Simulation summary

MgSrBa (F-43m, #216) | AM05 (remark: without LO-TO splitting) | top optical phonon: 149 cm-1
Sb₃AlNAs₃ (Cm, #8), +1.5% (001) biaxial strain | DFT (PBEsol) | volume: 24 Å³/atom